Calculated properties

NiSO4 [Cmcm] | r²SCAN | density ρ 4.03 g/cm3 | ΔE vs. competing phases -97 meV atom⁻¹ | cohesive energy 4.57 eV atom⁻¹; vs measured: density 4.01 g/cm³ (orthorhombic (I), X-ray density, X-ray diffraction)
Ba16Hf7WO32 [P4/mmm] | GGA-PBEsol | cell volume per atom 16.3 Å3/atom